Computed values

r2SCAN meta-GGA run on tetragonal GaAgMgCaSe4 (I-4) finished: E_f = -1.12 eV atom⁻¹
SOGGA11 run on orthorhombic MoNbTa2Te8 (Imm2) (remark: doubtful: it includes the strain energy of another functional's geometry) finished: E_f = -0.45 eV atom⁻¹